DFT results

## AgHg (P-6m2, no. 187)
DFT (r2SCAN) results
total magnetic moment per atom: 0.00 μ_B/atom

## Cs2Sn2S5 (P-43m)
r2SCAN+rVV10 results
calculated EP at the smallest direct gap: 0.00 eV